At the DFT-r2SCAN level, Fe substituting for Ru at the unstable stacking fault for [001] slip on the (110) plane of RuAl (space group Pm-3m) (remark: this method probably overstates the magnetism) shows a magnetic moment of Fe at the site nearest the fault plane of 2.67 μB and a μ(Fe) far from the fault of 2.79 μB.

At the DFT-r2SCAN level, Fe solute atom at an Zn lattice site near the I1 SF on (0001) of ZnO (space group P63mc) (q = +1) shows a magnetic moment of Fe at the site nearest the fault plane of 4.02 μB and a μ(Fe) far from the fault of 4.02 μB.